Computed values

| compound | case | functional | remark | solute segregation energy to the energetically preferred site from a substitutional site in bulk NiSi (negative if bound) [eV] |
|---|---|---|---|---|
| Co substituting for Ni at the (111) twin boundary in MnP-type NiSi | one solute atom per 1.14 nm² | PBEsol | not checked against measurements | 0.05 |